S solute atom in the [001]-tilt Σ5 (310) symmetric grain boundary of bcc W, most stable interstitial site, one solute atom per 0.79 nm²
functional: r²SCAN
remark: this method missed its lab check
energy of the segregated solute minus that of the solute on a substitutional site in bulk W: -3.02 eV